Computed values

orthorhombic antipolar Hf0.5Zr0.5O2 (space group No. 61, Pbca) containing scandium on 6.25% of its cation sites and charge-balancing oxygen vacancies on 1.56% of its O sites, polar-phase (001) in-plane lattice, ε∥ = -3%, this phase in its lowest-energy epitaxial orientation, single quasirandom Hf15Zr15Sc2O63 supercell | r²SCAN+rVV10 (remark: not checked against measurements) | shortest edge of the pseudocubic cell 4.889 Å | middle edge of the pseudocubic cell 5.084 Å | longest edge of the pseudocubic cell 5.282 Å